Formula; Symmetry; System; Functional; Remark; Result
zinc-blende InP; F-43m; Pt on In's site, net spin 2 μB at charge +1 and 3 μB at charge 0; HSE; the spin is unsure; "mass-weighted displacement ΔQ between the charge states (+1/0) 2.29 amu^½ Å; largest displacement of an atom between the charge states (+1/0) 0.10 Å"
second transition state in the aqueous cleavage of the Si-H bond of Si(SiH3)2(OH)-H (a cluster model of silicon) by F⁻ with NH4⁺; -; "3 further explicit waters, etchant at 1 mol/L, its parts already together, associative path; at this point: Si-H breaks and H transfer"; B3LYP-D4/C-PCM; -; "Si-H distance (bond to the leaving group) 1.953 Å; magnitude of the imaginary frequency 916 cm-1"
sapphire (Al₂O₃); -; pair made of a vacant O site and Hf at the Al position (Va_O–Hf_Al), most favourable atomic arrangement for each defect charge; HSE; not checked against measurements; "transition level above valence band (+1/0) 5.47 eV; pressure coefficient of the transition level's height above the valence band (+1/0) 7 meV/GPa; pressure coefficient of the transition level's depth below the conduction band (+1/0) 44 meV/GPa"
ordered Mg₀.₅Zn₀.₅O; Pmc2₁, no. 26; Ir at the Mg position (Ir_Mg), atomically ordered alloy, growth limit most favourable to defect formation, iridium and magnesium chemical potentials of 0 and -4.52 eV, respectively, measured from the elements; r2SCAN with HSE06 band edges; "the host itself is unstable; the chemical potentials are unsure; not checked against measurements"; "formation energy with Fermi level at valence band top (charge +2) -0.72 eV; formation energy with Fermi level at valence band top (charge +1) 1.00 eV; formation energy with Fermi level at valence band top (charge 0) 3.66 eV; formation energy with Fermi level at valence band top (charge -1) 7.38 eV; formation energy with Fermi level in mid gap 2.93 eV"
reaction Ni(tmeda)Cl2* → Ni(tmeda)Cl* + Cl* on Ni/Si-terminated NiSi(111) precovered with 5.2 Cl per nm²; -; 1.54 nm² cell, tmeda: tetramethylethylenediamine; optB88-vdW//rev-vdW-DF2; "the same calculation in rev-vdW-DF2 missed its lab check on clean surfaces' barriers; the layer rearranges into a higher form than its reference, and a lower one may exist; the search may have missed a lower arrangement of the layer"; activation barrier from the adsorbed reactant 0.04 eV
interstitial F near the interface of SiO2 on Si(001) (model 2); -; 1.3 Å into the Si from interface 1, bonded to 2 Si at charge +1, bonded to 1 Si at charge -1; TASK; "one site in one model; includes a wider rearrangement of the stack; its rebonding leaves an atom further out short of a bond; the defect moves or rebonds away from this site; its depth differs with its charge; the same calculation in HSE06 missed its lab check"; effective correlation energy U (charge 0) -0.04 eV
diamond cubic Si; Fd3̄m, no. 227; Mg at an interstitial site (Mgᵢ), net charge +2 e; HSE06 (partly with r2SCAN force constants) + T-matrix; not checked against measurements; lowest resonant phonon-scattering frequency (sharp or broad, from the scattering phase shifts) 7.2 THz
ferroelectric Pca2_1 Hf₀.₅Zr₀.₅O₂(001) film sandwiched between W(110) electrodes under short-circuit conditions; -; 8 cation planes thick, ordered alloy, bcc W strained to fit the film, abrupt single-domain model, polarization counted from cubic fluorite, with Ti in place of the metal of the electrode's first plane at its top interface, polarized away from the top interface, planes counted from the interface that the polarization points away from; r2SCAN+rVV10; not checked against measurements; "density of states at the Fermi level in cation plane 7 0.0078 per eV per cation; density of states at the Fermi level in cation plane 8 0.20 per eV per cation"
TiO₂ in non-crystalline form; -; reaction Ti-O + H2S → Ti-SH + H-O of one molecule with one Ti-O bond, lowest value found among bonds of this type; rev-vdW-DF2 on r2SCAN+rVV10 geometries; "the same calculation in r2SCAN+rVV10 missed its lab check on reaction energies; a learned potential made the glass; the search is unsure in glasses with a metal; the attacked bond doesn't fully break; includes a lasting rearrangement of the glass"; reaction energy (from the free gas and the empty glass, negative if favourable) 0.07 eV
AlN(101̄0) with NH₂ and H coadsorbed one per site on all first-layer Al and N atoms respectively; -; "band of the Al-N stretch of NH2 bonded to Al (mixed with the motion of the slab's own bonds; 5 modes per cell) at the reacting site before the step N-H* + N-Hf(NH2)3* → (N)2Hf(NH2)2* + NH3 (earlier: HfCl4 binds at N-H and loses Cl as HCl, then NH3 replaces the grafted group's Cl with NH2, releasing HCl (three times)), 0.9 nm² surface cell"; r2SCAN+rVV10; -; "harmonic wavenumber of the band's lowest mode 708 cm-1; harmonic wavenumber of the band's highest mode 761 cm-1"
Al₂O₃ on (001) silicon; -; "Si dangling bond (backed by two Si and one O) with added F (charge 0; 0.2 Å into the Si from the interface; nearest its centre are F at 0.8 Å, Si at 0.8 Å and O at 2.0 Å) in a stack"; PBEsol on HSE06 geometries; "atoms' shifts narrowly missed their lab check; one small model of the interface"; "initial-state Si 2p binding-energy shift caused by the defect (one atom 3.9 Å from the defect's centre) 0.01 eV; initial-state Al 2p binding-energy shift caused by the defect (one atom 3.9 Å from the defect's centre) 0.07 eV; initial-state Si 2p binding-energy shift caused by the defect (mean over 2 atoms 4.1 Å from the defect's centre) 0.01 eV; initial-state Si 2p binding-energy shift caused by the defect (one atom 4.2 Å from the defect's centre) 0.05 eV"
amorphous In-Ga-Zn-O (In:Ga:Zn = 5:1:3); -; In atom (bonded to 5 O at 2.04 to 2.29 Å), quenched structure 5, no defects; HSE06 on r2SCAN geometries; "such values missed their lab check, which had only other elements; a learned potential made the glass"; quadrupole coupling C_Q of ¹¹⁵In -269 MHz